Simulation summary

tetragonal NaLi3Pt2Bi2 (space group I-42d, no. 122) / r2SCAN / magnetic moment per atom: 0.00 μ_B/atom
orthorhombic Cs2PtBi2 (space group Cmcm, no. 63) / HSE06 / computed direct gap Eg^dir: 0.95 eV